Computed values

| Compound | Case | Theory | Remark | Quadrupole coupling C_Q of ¹¹⁵In [MHz] | Field-gradient asymmetry η |
|---|---|---|---|---|---|
| low-density a-InGaZnO4 (ρ = 5.24 g/cm³) | In atom (bonded to 5 O; 3.49 Å from the defect) at an O vacancy (charge 0; the missing O was bonded to 2 In and 1 Ga; nearest metals In at 2.4 Å, In at 2.5 Å, Ga at 3.1 Å, Ga at 3.4 Å and In at 3.5 Å) | DFT (r2SCAN) | such values missed their lab check, which had only other elements; a learned potential made the glass; the sign means little, as η is near 1 | 183 | 0.99 |